Calculated properties

Calculations on Y2WO6 (space group P-42_1m, tetragonal) (element: O, temperature: 1200, vacancies: 2) with PET-MAD corrected by r²SCAN, by classical dynamics (remark: an upper limit) yield a log10 of O's tracer diffusion coefficient (or its upper limit) at 1200 K with 2% of its sites empty, in dynamics under a potential corrected by DFT of -6.64 cm²/s and a log ionic conductivity of O (or its upper limit) at 1200 K with 2% of its sites empty of -1.84 log₁₀ of S/cm.
With PET-MAD corrected by r²SCAN, by classical dynamics, we obtain for Y6WO12 (space group R-3, rhombohedral) (remark: an upper limit) a log10 of O's tracer diffusion coefficient (or its upper limit) at 1200 K with 2% of its sites empty, in dynamics under a potential corrected by DFT of -7.12 cm²/s and a log ionic conductivity of O (or its upper limit) at 1200 K with 2% of its sites empty of -2.17 log₁₀ of S/cm.
With PET-OMat corrected by r²SCAN, by classical dynamics, we obtain for Bi2UO6 (space group P-3m1, trigonal) (element: O, temperature: 1200, vacancies: 2) a log10 of O's tracer diffusion coefficient (or its upper limit) at 1200 K with 2% of its sites empty, in dynamics under a potential corrected by DFT of -5.33 cm²/s and a log ionic conductivity of O (or its upper limit) at 1200 K with 2% of its sites empty of 0.59 log₁₀ of S/cm.
Calculations on CdUO4 (space group Cmmm) (element: O, temperature: 1200, vacancies: 2) with PET-OMat corrected by r²SCAN, by classical dynamics yield a log10 of O's tracer diffusion coefficient (or its upper limit) at 1200 K with 2% of its sites empty, in dynamics under a potential corrected by DFT of -6.97 cm²/s, a log ionic conductivity of O (or its upper limit) at 1200 K with 2% of its sites empty of -1.67 log₁₀ of S/cm and an activation energy of O's diffusion with 2% of its sites empty, in dynamics under a potential corrected by DFT of 0.76 eV.
With PET-MAD corrected by r²SCAN, by classical dynamics, we obtain for Ba3ZrO5 (space group P4/mmm) (element: O, temperature: 1200, vacancies: 2) (remark: an upper limit) a log10 of O's tracer diffusion coefficient (or its upper limit) at 1200 K with 2% of its sites empty, in dynamics under a potential corrected by DFT of -7.53 cm²/s and a log ionic conductivity of O (or its upper limit) at 1200 K with 2% of its sites empty of -2.18 log₁₀ of S/cm.